DFT results

DD-RSH-CAM gives a Ta$_{Cd}$ center in zinc-blende cadmium telluride [F$\bar{4}$3m, #216] (1 in 16) (remark: doubtful) a theoretical widest gap near the Fermi level of 0.837 eV. Experiment gives undoped CdTe (cubic, F-43m) a band gap of 1.45 eV.
TM predicts that rhombohedral Ba$_{3}$NiO$_{4}$ [R$\bar{3}$c, #167] has a largest spin moment on one atom of 1.316 μB.
DFT-PBEsol gives the (110) surface of Ca3Mg2Al [P4/mmm] (10.8 Å film) a density of states within about 0.2 eV of the Fermi level of 0.847 states/eV per atom.
HSEsol gives monoclinic ZrSnS$_{2}$Te$_{2}$ [Pm, #6] a theoretical band gap of 0.00 eV.
DFT-HSE06 predicts that an Al$_{Fe}$ center (site 1 of 2) in monoclinic Rb$_{4}$K$_{2}$Fe$_{2}$O$_{5}$ [Cm, #8] (1 in 4) has a theoretical widest gap near the Fermi level of 1.242 eV, a theoretical gap between filled and empty levels of 0.691 eV, a net spin moment of the cell of 3 μB and a largest spin moment on one atom of 3.408 μB.
PET-OMat-S (machine-learned potential) predicts that trigonal Fe$_{4}$Ir$_{7}$Ni [P$\bar{3}$m1, #164] has an elastic constant C44 of 136.9 GPa and a Poisson's ratio (Hill average) of 0.113.
DFT-PBEsol predicts that K substituting for Ba in BaMg2AuAg [I4mm] (1 in 5) has a density of states within about 0.4 eV of the Fermi level of 0.504 states/eV per atom.
DFT-r2SCAN predicts that a neutral In$_{Ba}$ center in tetragonal BaZnIn$_{3}$ [I4mm, #107] (25-atom cell) has a density of states within about 0.4 eV of the Fermi level of 0.373 states/eV per atom.
DFT-PBEsol predicts that the (001) surface of Pt3Cu4 [I4/mmm] (12.1 Å film) has a surface energy of 2.15 J/m2.
PET-OMat-S (machine-learned potential) predicts that rhombohedral TaNb$_{6}$Co$_{6}$ [R$\bar{3}$m, #166] has a volume of 14.4 Å³/atom.
MS-B86bl predicts that a Hf$_{Al}$ center (site 1 of 2) in D022 niobium trialuminide (1 in 27) (remark: doubtful: it includes the strain energy of another functional's geometry) has a substitution energy of 0.81 eV.
DFT-PBEsol gives the (110) surface of CaPSe3 [P21/c] (9.0 Å film) an electron affinity of 4.64 eV.
HSE12s gives tetragonal Sc$_{5}$Co$_{4}$Sn [P4/mmm, #123] a density of states within about 0.2 eV of the Fermi level of 0.364 states/eV per atom.
DFT-HSE06 gives tetragonal BaSr$_{2}$Zn(110) surface [P4mm, #99] (8.5 Å film) (remark: doubtful) a density of states within about 0.2 eV of the Fermi level of 1.176 states/eV per atom.
HSE12s gives a sheet of Hf2SnS6 [P-31m] (1 layer) an electron affinity of 5.67 eV.
DFT (LDA) predicts that a two-dimensional (2D) nanosheet of monoclinic CoTeI [C2/m, #12] (3 layers) has an ionization energy of 4.75 eV.
DFT-HSE06 predicts that orthorhombic CaHOF(100) surface [Pmn2$_{1}$, #31] (10.6 Å film) has a distance between the film's outermost nuclei of 9.344 Å and a shortest distance between two atoms of 0.964 Å.
DFT-PBEsol predicts that a P$_{Se}$ center in stannite Ag$_{2}$CdSnSe$_{4}$ (1 in 20) has a substitution energy of 1.19 eV.
DFT-HSE06 gives a Zr$_{Nb}$ center in tetragonal Nb$_{4}$Co$_{5}$Sb$_{5}$ [I$\bar{4}$, #82] (1 in 8) (remark: doubtful: the k-mesh, or the interpolation on it, may be too coarse) a theoretical widest gap near the Fermi level of 1.380 eV.
MACE-MPA-0 (machine-learned potential) gives LiRuO3 [P21/m] (remark: doubtful: it relaxed to a cell whose proportions differ from the given one's by over 8%) a formation energy of -1.36 eV/atom.
DFT (LDA) predicts that a Sb$_{Te}$ center (site 1 of 3) in monoclinic ordered MoS$_{1.25}$Te$_{0.75}$ [Pm, #6] (1 in 6) (remark: doubtful: the cells may be in different spin or electronic states, so their differences needn't come from the stated change) has a net spin moment of the cell of 0.000 μB and a largest spin moment on one atom of 0.000 μB.
DFT-HSE06 predicts that Cd substituting for Cu in CuInSi2O6 [R3] (1 in 4) has a theoretical gap between filled and empty levels of 0.000 eV.
MS1 gives a neutral Ta vacancy in TaNb2WC3 [R3m] (28-atom cell, from the pure elements) (remark: doubtful: it includes the strain energy of another functional's geometry) a formation energy of 3.98 eV.
WC predicts that a (010) surface slab of Cu$_{2}$SiS$_{3}$ (about 11 Å thick (on the ordered crystal's own axes), with Te for the outermost S) has a density of states within about 0.2 eV of the Fermi level of 0.162 states/eV per atom.